First-principles data

Calculations on the reaction [C2F3O2]* + Hf(NMe2)4 → NMe2* + [C2F3O2]Hf(NMe2)3* (Hf(NMe2)4 = tetrakis(dimethylamido)hafnium) at a full inhibitor layer of CF3COOH (bound by CF3COOH + OH* → C2O2F3* + H2O; 4.2 per nm²), less one molecule per cell, on a-HfO2 (6.7 OH/nm²) (1.19 nm² supercell) with optB88-vdW//r²SCAN+rVV10 (remark: not checked against measurements; in the adsorbed product the ligand only bridges to the surface; one patch of a glass that a learned potential made) yield a reaction energy from the separated reactants to the adsorbed products of -0.83 eV.
Calculations on a RhAl(111) slab in #221 (Rh atom 0.85 Å below the topmost atom on the Al-terminated face of a relaxed 15.5 Å thick (1×1) slab, opposite face Rh-terminated, cleaved between planes 0.86 Å apart) with DFT-r2SCAN yield a vertical shift from the bulk lattice site (positive towards the vacuum) of -0.09 Å, an in-plane displacement from the bulk position of 0.00 Å, a q_Bader of -2.69 e and a minimum Rh-Al distance of 2.477 Å.
With LAK on r²SCAN geometries, we obtain for an O atom (bonded to 2 In, 1 Ga and 1 Zn; to 2 In and 1 Ga without the defect; 3.41 Å from the defect) at interstitial H (charge -1; as a hydroxyl; nearest metals Ga at 2.4 Å, In at 2.8 Å, In at 2.8 Å, Ga at 2.9 Å and Zn at 2.9 Å) in InGaZnO4 in a low-density amorphous state at 5.53 g/cm³ (remark: such values missed their lab check; a learned potential made the glass; it may ionize in a larger cell; metals trap two of the electrons, and in HSE06 such forms are almost never as stable as charge +1; includes a lasting rearrangement of the glass) a nuclear quadrupole coupling constant C_Q of ¹⁷O of 3.62 MHz.
Calculations on the band of the O-H stretch of OH bonded to two Al (the lower in wavenumber of 2 such; 4 modes per cell) at the reacting site before the step O-H* + HfI4 → O-HfI3* + HI on hydroxyl-covered (0001) face of alpha-Al2O3 with 15.3 bridged OH groups/nm² (cell area 1.4 nm²) with DFT-PBEsol (remark: such values missed their lab check in r2SCAN+rVV10) yield an intensity-weighted ⟨ν̃_harm⟩ of 3675 1/cm.
With a collision-limit estimate on PBE0-D3(BJ), we obtain for the gas-phase reaction ScCl2Br → ScCl2 + Br (remark: not checked against measurements) an upper bound on log10(k∞/s⁻¹) at 200 °C of -30.6, an upper bound on log10(k∞/s⁻¹) at 300 °C of -22.4 and an upper bound on log10(k∞/s⁻¹) at 400 °C of -16.6.
With r²SCAN with HSE06 band edges, we obtain for Hf_Zn in wurtzite ZnO in #186 (remark: a further charge may be stable) a maximum stable charge state of 2 e and a q_min (lowest stable charge state) of 0.00 e.
With B2GP-PLYP-D3(BJ)//ωB97X-D3(BJ), we obtain for the gas-phase dissociative electron attachment e⁻ + SiF(OMe)3 → SiF(OMe)2 + OCH3⁻ (remark: not checked against measurements) a thermochemical threshold Eth(0 K) of 3.81 eV.
With DFT-HSE06, we obtain for B_Y in YAG (Y3Al5O12) in #230 (remark: the carriers may be the host's own; a charge may not be stable) a q_min (lowest stable charge state) of -2 e.
Calculations on a rhombohedral-stacked WS2 bilayer in the AbA BcB configuration (in-plane lattice strained -4% along both axes, site letters run upward, cations lowercase and anions uppercase) with rev-vdW-DF2 with spin-orbit coupling (remark: not checked against measurements) yield a vacuum-aligned VBM at K (upper-side vacuum) of -5.605 eV, a proportion of the valence-band-edge state localised in layer 1 from the bottom of 1 %, a proportion of the valence-band-edge state localised in layer 2 from the bottom of 99 %, an E_CBM at wave vector 0.54 × ΓK w.r.t. the vacuum above the top surface of -4.391 eV, a layer-resolved CBM weight (layer 1, numbered bottom to top) of 57 % and a layer-resolved CBM weight (layer 2, numbered bottom to top) of 43 %.
Calculations on CH2CH(C)O(ads) on Rh(211) with rev-vdW-DF2 yield a nearest-neighbour C_ads–Rh_surf distance of 1.95 Å, a nearest-neighbour O_ads–Rh_surf distance of 1.94 Å, a d(C–C) in the adsorbate of 1.53 Å, a max. C-H bond length (adsorbate) of 1.11 Å and a length of the C–O bond in the adsorbed state of 1.42 Å.
Calculations on the reactant complex of the gas-phase abstraction Ru(CH2CHCHCH2)(PhEt) + OH → Ru(cyclo[C(CH2CH2)CHCHCHCHCH])(CH2CHCHCH2) + H2O (doublet; PhEt: ethylbenzene) with PW6B95-D3(BJ)//ωB97X-D3(BJ) (remark: not checked against measurements) yield an enthalpy relative to the separated reactants at 298 K of -132.9 kJ/mol.
Calculations on one impact of a neutral 35 eV Ar atom on bare MgO(100) (incident along the normal, on a line that passes 1.09 Å from O at the top and 1.11 Å from Mg at the top, slab at 0 K, depths below the host's highest atom, negative above it) with r²SCAN molecular dynamics (remark: one trajectory, not a mean) yield a projectile nearest-neighbour distance after 0.7 fs of 4.06 Å, a projectile nearest-neighbour distance after 5.5 fs of 3.46 Å, a projectile nearest-neighbour distance after 10.4 fs of 2.87 Å, a projectile nearest-neighbour distance after 15.2 fs of 2.31 Å, a projectile nearest-neighbour distance after 20.3 fs of 1.83 Å and a projectile nearest-neighbour distance after 24.6 fs of 1.60 Å.
Calculations on O-covered NiSi2(111) surface with Si termination (atomic O adlayer) (surface cell area 1.15 nm²) with optB88-vdW//rev-vdW-DF2 (remark: not checked against measurements; the surface itself rearranges; at best metastable in rev-vdW-DF2; lies above a mixture of thinner and denser layers in rev-vdW-DF2; may be far too high, as forms that rebuild the surface were set aside) yield an average formation energy per adsorbate at a coverage of 12.2 nm⁻², relative to gas-phase O2 of -2.84 eV.
Calculations on the gas-phase dissociative ionization e⁻ + ZnMe(CH2tBu) → Zn(CH2tBu) + CH3⁺ + 2 e⁻ with r²SCAN-D4//ωB97X-D3(BJ) (remark: not checked against measurements) yield a thermochemical threshold Eth(0 K) of 13.04 eV.
Calculations on the aqueous equilibrium [MoOF5]⁻ + HF ⇌ [MoF6(OH)]⁻ with DLPNO-CCSD(T)/CBS//B3LYP-D4 plus ωB97M-V/SMD solvation with no outer waters (remark: not checked against measurements, and ωB97M-V/SMD's mean absolute error on binding constants is 8.1 log units) yield a log Keq at 25 °C of -26.7.
With a mean-field microkinetic model on rev-vdW-DF2 (worse than guessing on published processes), we obtain for two-step (AB) thermal ALD of Mo on single-crystal Mo(321), A = MoO2Cl2, B = B2H6 (doses: 10 Pa for 2 s then 100 Pa for 10 s, with 5 s purges) (remark: this model missed its lab check; every site acts as a step edge in the model; saturation is unsure, as dense layers rebuild the surface; no growth of Mo, with solid B6O favoured; that may be false, as this functional puts deposition too far uphill) a net areal density of Mo atoms added per cycle at 100 °C of 0.00 atoms/nm².